First-principles data

Q: What does PET-OMat-S (machine-learned potential) give for neutral interstitial N (N$_\text{i}$) in C16 Al$_{2}$Cu (24-atom cell, Cu-rich)?
A: The ΔE$_{f}$ is -1.42 eV.

Q: What does MACE-MPA-0 (machine-learned potential) give for a neutral missing O atom (VO) (site 1 of 4) in ZrTi$_{3}$O$_{8}$ (P2, no. 3) (24-atom cell, from the pure elements)?
A: The ΔE$_{f}$ is 5.29 eV.